Hg4Zr6Sc3B16 (#12)
functional: r2SCAN
crystal elongation from the Wulff construction: 1.02
flatness of the Wulff construction: 6.82
Wulff area ratio A_{hkl}/A_total for the dominant form: 78 %
average surface energy of the equilibrium crystal shape: 0.80 J/m^2

Ti10SiSb5 (I422)
functional: r2SCAN
volume per atom: 18 Å³/atom

Li24V8O33 (#8)
functional: r2SCAN
ΔHf: -2.5 eV/atom

TiZn4Mg11S16 (#1), H_i defect
functional: r2SCAN
single-atom hydrogen binding energy in the host: 0.06 eV
relaxation volume Ω_rel of an interstitial hydrogen atom: -4.1 Å^3
change in the cell's net magnetic moment due to a single hydrogen interstitial: -1 Bohr magnetons

Ruddlesden-Popper Sr2ZrO4 (I4/mmm)
functional: derived from r2SCAN, and from the RPA on the lowest face (on RPBE's orbitals, with r2SCAN's relaxation)
RPA Griffith toughness: 0.6 MPa √m

Nb3CeO9 (#51)
functional: r2SCAN
volume per atom: 14 Å³/atom

TaZnCuTe4 (#23)
functional: r2SCAN+rVV10
ΔHf: -0.3 eV/atom

W3HfScC5 (#51)
functional: r2SCAN
ΔHf: -0.4 eV/atom

CsRbSH2Se (#75)
functional: derived from HSE06, and from the study of self-trapping (r2SCAN+rVV10, with the carrier's self-interaction removed), with any spin-orbit correction
computed separation of the self-trapped hole level from the CBM (any SOC correction included in the gap): 2.42 eV

TeO2 (#62)
functional: r2SCAN
net magnetic moment μ: 0.0 Bohr magnetons per atom

Hf15ThSr16O48 (#2)
functional: r2SCAN0
net magnetic moment μ: 0.0 Bohr magnetons per atom

MoVAgS4 (#63)
functional: HSE06
computed smallest direct gap: 0.95 eV

InGeSe3 (#162), (0001)-oriented surface
functional: r2SCAN+rVV10
γ_surf: 0.1 J/m^2

Ta3Cu6La3Ba6O25 (#47), neutral Va_O defect
functional: r2SCAN
net magnetic moment of the vacancy supercell relative to the pristine supercell: 0.00 Bohr magnetons

Ti3MgLi2O8 (#198)
functional: r2SCAN
bulk elastic modulus: 125 GPa

CdGaAlSiP4 (I-4)
functional: r2SCAN
volume per atom: 21 Å³/atom